Calculated properties

the reaction MoH2* + H* → MoH* + H2* on Mo/N-terminated β-Mo2N(001) by rev-vdW-DF2 → Mo-H distance in the transition state (breaking bond) 2.38 Å, H-H distance in the transition state (forming bond) 1.10 Å, magnitude of the transition state's imaginary frequency (rigid slab) 662 cm-1, net Bader charge on the adsorbate in the transition state -0.47 e, zero-point correction to the forward barrier -0.03 eV
the reaction MoH((CH3)3CN)2Cl* → Mo((CH3)3CN)2Cl* + H* on Mo(110) by rev-vdW-DF2 → Mo-H distance in the transition state (breaking bond) 2.54 Å, magnitude of the transition state's imaginary frequency (rigid slab) 424 cm-1, net Bader charge on the adsorbate in the transition state -2.18 e, zero-point correction to the forward barrier -0.06 eV
decomposition of adsorbed MoH to Mo and H adatoms on the Si-terminated (10-11) face of hexagonal-phase MoSi2 by rev-vdW-DF2 (remark: the barrier may be too low, as DFT didn't follow the whole path) → Mo-H distance in the transition state (breaking bond) 2.59 Å, magnitude of the transition state's imaginary frequency (rigid slab) 483 cm-1, net Bader charge on the adsorbate in the transition state -0.26 e, zero-point correction to the forward barrier -0.04 eV
the reaction MoH* → Mo* + H* on Si-terminated Mo5Si3(110) by rev-vdW-DF2 (remark: the saddle has no imaginary mode on a rigid slab; DFT didn't follow the whole path) → Mo-H distance in the transition state (breaking bond) 2.14 Å, net Bader charge on the adsorbate in the transition state -0.25 e, zero-point correction to the forward barrier -0.04 eV